Computed values

crystal	symmetry	system	functional	remark	result
ordered Cd0.5Zn0.5S	P-4m2	-	PBEsol	-	hole conductivity effective mass (directional harmonic mean) 0.313 m0; Hill-averaged shear modulus GH 24.23 GPa; Young's modulus (Voigt–Reuss–Hill average) 65.07 GPa; elastic stiffness constant C11 107.7 GPa; elastic stiffness constant C12 37.73 GPa
AlBAs2	R3m	-0.75% biaxial strain parallel to (0001)	PBEsol	doubtful: the gap is so narrow that the bands may be inverted	hole conductivity effective mass (directional harmonic mean) 0.229 m0
cubic BaF2	Fm-3m	-	MS2	doubtful	hole conductivity effective mass (directional harmonic mean) 3.794 m0
zinc-blende MgTe	-	-	WC	-	hole conductivity effective mass (directional harmonic mean) 0.404 m0